Computed values

Q: What does hybrid DFT (HSE06) give for Cu3Ta7O19 (space group #176)?
A: The formation energy is -2.54 eV/atom.